Computed values

crystal; symmetry; theory; remark; top optical phonon [cm-1]
La1 Li4 Rb1; P6/mmm, hexagonal; MACE-MPA-0 (machine-learned potential); "doubtful: it relaxed to a cell whose proportions differ from the given one's by over 8%; without LO-TO splitting"; 263
Bi1 Ca1 Hg1; F-43m, cubic; PBE+D3; without LO-TO splitting; 138